formula & symmetry & system & method & remark & result \\
\hline
CmO$_{2}$ & Fm-3m & substitutional fluorine on the oxygen site, 1 in 16 & DFT (r2SCAN) & - & net spin moment of the cell 49 μB; largest spin moment on one atom 5.996 μB \\
Cs$_{4}$RbCuSb$_{2}$ & R-3m & neutral antimony-site vacancy, 32-atom cell & DFT-PBEsol & doubtful: the moment doesn't fit the electron count, so bands are partly filled on this k-mesh & net spin moment of the cell 0.750 μB; largest spin moment on one atom 0.035 μB \\
Tl$_{4}$SiS$_{4}$ & Cc & substitutional mercury on the thallium site (site 1 of 4), 1 in 16 & r2SCAN+rVV10 & - & net spin moment of the cell 1 μB; largest spin moment on one atom 0.197 μB \\
Li$_{7}$TaO$_{6}$ & R3 & substitutional silicon on the lithium site (site 3 of 3), 3.57% Si & MVS & - & net spin moment of the cell 1 μB \\
iron(II) pyrophosphate & C2/m & substitutional silicon on the phosphorus site, 1 in 6 & DFT (r2SCAN) & - & net spin moment of the cell 25 μB; largest spin moment on one atom 3.733 μB \\
MgCu$_{2}$SiS$_{2}$Se$_{2}$ & C2 & substitutional nitrogen on the sulfur site, 1 in 8 & DFT-PBEsol & doubtful & net spin moment of the cell 0.142 μB; largest spin moment on one atom 0.027 μB \\
ordered Mg$_{0.25}$Cd$_{0.25}$Zn$_{0.5}$O & Pmm2 & neutral zinc-site vacancy, 32-atom cell & DFT (r2SCAN) & - & net spin moment of the cell 2 μB; largest spin moment on one atom 0.285 μB \\
Cd$_{2}$HgS$_{2}$Te & I-4m2 & substitutional bismuth on the tellurium site, 1 in 5 & DFT-PBEsol & doubtful: the moment doesn't fit the electron count, so bands are partly filled on this k-mesh & net spin moment of the cell 1.248 μB; largest spin moment on one atom 0.283 μB \\
ordered Cd$_{0.125}$Hg$_{0.5}$Zn$_{0.375}$Te & Cmm2 & neutral mercury interstitial, 32-atom cell & DFT (r2SCAN) & doubtful & net spin moment of the cell 0.250 μB; largest spin moment on one atom 0.071 μB \\
ordered Sr$_{0.5}$Ca$_{0.5}$S$_{0.5}$Se$_{0.5}$ & R3m & neutral strontium-site vacancy, 28-atom cell & DFT-PBEsol & doubtful: the moment doesn't fit the electron count, so bands are partly filled on this k-mesh & net spin moment of the cell 1.224 μB; largest spin moment on one atom 0.185 μB \\
NaBaCoH6 & F-43m & Y substituting for Ba, 1 in 4 & r2SCAN+rVV10 & doubtful: the moment doesn't fit the electron count, so bands are partly filled on this k-mesh & net spin moment of the cell 0.556 μB; largest spin moment on one atom 0.097 μB \\
Ir$_{4}$Cu$_{3}$O$_{12}$ & Im-3 & substitutional manganese on the iridium site, 1 in 8 & DFT (r2SCAN) & doubtful & net spin moment of the cell 8.266 μB \\
sodium permanganate & P2$_{1}$/c & substitutional iron on the manganese site, 1 in 4 & DFT-PBEsol & - & net spin moment of the cell 1 μB; largest spin moment on one atom 0.579 μB \\
Y$_{3}$Sc$_{3}$In$_{2}$N$_{8}$ & Pm & substitutional germanium on the indium site (site 1 of 2), 1 in 4 & DFT-PBEsol & doubtful: the moment doesn't fit the electron count, so bands are partly filled on this k-mesh & net spin moment of the cell 0.834 μB; largest spin moment on one atom 0.142 μB \\
Sr$_{3}$Al$_{3}$Ge$_{2}$SbO$_{14}$ & P321 & substitutional scandium on the strontium site, 1 in 6 & DFT-PBEsol & - & net spin moment of the cell 0.998 μB; largest spin moment on one atom 0.171 μB \\
Ra$_{2}$LuSbO$_{6}$ & Fm-3m & neutral oxygen interstitial, 30-atom cell & DFT (r2SCAN) & - & net spin moment of the cell 2 μB; largest spin moment on one atom 1.238 μB \\